{"compound": "KAg2PTe4", "space_group": "I-42m", "method": "r2SCAN", "remark": "doubtful: the gap is so narrow that the bands may be inverted", "directionally averaged hole effective mass (harmonic mean) [mₑ]": 0.476}
{"compound": "LuN2OTa", "space_group": "#26", "method": "PBEsol", "directionally averaged hole effective mass (harmonic mean) [mₑ]": 0.635, "shear modulus (VRH average) [GPa]": 94.49, "Hill-averaged Young's modulus [GPa]": 239.5, "ν (Hill average)": 0.267, "polycrystalline longitudinal elastic wave velocity v_l [km s⁻¹]": 5.234}
{"compound": "Ge4S7O", "space_group": "Cm", "method": "rVV10", "directionally averaged hole effective mass (harmonic mean) [mₑ]": 0.586, "max. Γ phonon freq. (computed cell) [cm⁻¹]": 433.5}
{"compound": "BiInNa2Se4", "space_group": "#10", "method": "PBEsol", "directionally averaged hole effective mass (harmonic mean) [mₑ]": 0.681, "shear modulus (VRH average) [GPa]": 22.93, "Hill-averaged Young's modulus [GPa]": 57.55, "ν (Hill average)": 0.255, "polycrystalline longitudinal elastic wave velocity v_l [km s⁻¹]": 3.510}
{"compound": "TlPbTeCl", "space_group": "R3m", "method": "MGGAC", "directionally averaged hole effective mass (harmonic mean) [mₑ]": 0.349}
{"compound": "TiSiC2", "space_group": "P3m1", "method": "TASK", "directionally averaged hole effective mass (harmonic mean) [mₑ]": 0.348}
{"compound": "CdSTe3Zn3", "space_group": "#160", "method": "LDA", "directionally averaged hole effective mass (harmonic mean) [mₑ]": 0.193, "shear modulus (VRH average) [GPa]": 23.76, "Hill-averaged Young's modulus [GPa]": 62.64, "elastic constant C11 [GPa]": 93.07, "elastic constant C12 [GPa]": 39.24}
{"compound": "scandium(III) selenide", "space_group": "#148", "method": "PBEsol", "directionally averaged hole effective mass (harmonic mean) [mₑ]": 0.290, "shear modulus (VRH average) [GPa]": 32.57, "Hill-averaged Young's modulus [GPa]": 80.75, "elastic constant C11 [GPa]": 95.56, "elastic constant C12 [GPa]": 28.35}
{"compound": "PtS2SeSn", "space_group": "#12", "method": "optB88-vdW", "directionally averaged hole effective mass (harmonic mean) [mₑ]": 0.944}
{"compound": "AsMg3P7Sr2", "space_group": "#8", "method": "PBEsol", "directionally averaged hole effective mass (harmonic mean) [mₑ]": 0.553, "shear modulus (VRH average) [GPa]": 35.18, "Hill-averaged Young's modulus [GPa]": 87.61, "max. Γ phonon freq. (computed cell) [cm⁻¹]": 484.2, "enthalpy of mixing ΔH_mix from the Cm end members Sr5AsP7 and Mg5AsP7 [meV per atom]": 11.56, "ν (Hill average)": 0.245}
{"compound": "Fr3AtI2Br3Cl3", "space_group": "Cm", "method": "PBEsol", "remark": "doubtful", "directionally averaged hole effective mass (harmonic mean) [mₑ]": 1.340}
{"compound": "AlBiSe3", "space_group": "#160", "method": "TASK", "directionally averaged hole effective mass (harmonic mean) [mₑ]": 0.445}